Compound & Space group & Functional & Remark & Average altermagnetic spin splitting (HSE06) [eV] \\
\hline
K$_2$CuCo$_2$(SH)S$_3$ & #39 & a study of an altermagnet's splitting in HSE06 (with r2SCAN's k-mesh correction) & from a coarse k-mesh & 0.073 \\
cobalt tin oxide (CoSnO$_3$) & #161 & HSE & - & 0.023 \\